Simulation summary

We ran HSEsol on orthorhombic AlBaGaSe4 (space group I222) and found that its theoretical least direct gap is 3.53 eV, its theoretical band gap with spin-orbit coupling is 3.21 eV, its density is 4.66 g/cm³ and its energy above competing phases is 11 meV/atom.
When rhombohedral GeMg2O6Ti (space group R3) is calculated with HSE06, the theoretical least direct gap is 5.14 eV, the density is 4.43 g/cm³ and the energy above competing phases is 36 meV/atom.
When Pt2AsP3 (space group P21) is calculated with HSE06, the theoretical least direct gap is 1.89 eV and the theoretical band gap with spin-orbit coupling is 1.29 eV.
We ran HSE06 on CsAg (space group Fm-3m) and found that its theoretical least direct gap is 1.24 eV and its theoretical band gap with spin-orbit coupling is 1.24 eV.
When tetragonal Cl2CsTbTe (space group P4/mbm) is calculated with HSE06 (remark: 4f levels left out), the theoretical least direct gap is 2.37 eV.
We ran HSE06 on wurtzite boron antimonide and found that its theoretical least direct gap is 1.97 eV and its theoretical band gap with spin-orbit coupling is 1.24 eV.
When monoclinic BiAsO4 (bismuth orthoarsenate) (space group P21/m) is calculated with HSE06, the theoretical least direct gap is 5.04 eV.
When orthorhombic Cu5S3Tl (space group Cmcm) is calculated with HSE06, the theoretical least direct gap is 1.48 eV.
When monoclinic AlInO8P2 (space group C2/m) is calculated with PBE0, the theoretical least direct gap is 6.14 eV and the density is 4.21 g/cm³.
We ran HSE06 on orthorhombic CdN2Si (space group Pna21) and found that its theoretical least direct gap is 3.34 eV.
We ran HSE06 on CdBeS2 (space group Pna21) and found that its theoretical least direct gap is 3.64 eV.
When BaBi2S4 (space group R-3m) is calculated with HSE06, the theoretical least direct gap is 1.66 eV.
When rhombohedral Ga7Se10 (space group R32) is calculated with HSE06, the theoretical least direct gap is 2.58 eV and the theoretical band gap with spin-orbit coupling is 2.52 eV.
When tetragonal AsO10V3 (space group P-4m2) is calculated with HSE06, the theoretical least direct gap is 3.03 eV.
When ThHfSi2O8 (space group C2/c) is calculated with HSE06, the theoretical least direct gap is 7.16 eV and the theoretical band gap with spin-orbit coupling is 7.10 eV.
When cubic B3C20Li3 (space group Pm-3n) is calculated with r2SCAN, the theoretical least direct gap is 2.52 eV.